{"formula": "Sr4BiSbO", "sg": "I4mm", "case": "electrons", "xc": "r²SCAN+SOC", "Seebeck coefficient α for a doping density of 1e+18/cm³ at 600 K [μV/K]": -439, "Seebeck coefficient α for a doping density of 1e+19/cm³ at 600 K [μV/K]": -248, "Seebeck coefficient α for a doping density of 1e+20/cm³ at 600 K [μV/K]": -104}